Calculations on the gallium–vacancy complex (Ga$_\text{Al}$–v$_\text{Al}$) in wurtzite AlN (charge -2, spin 1/2, about Cs symmetry, nucleus: Al with 4 N at 1.86 to 1.90 Å, 1.86 Å from the atom with the most spin, mean of 2 alike) with HSE (remark: the isotropic part lacks core polarization) yield an a$_{iso}$(²⁷Al) of -29.1 MHz and a ²⁷Al dipolar hyperfine coupling b (A$_∥$ = a$_{iso}$ + 2b) of 1.29 MHz.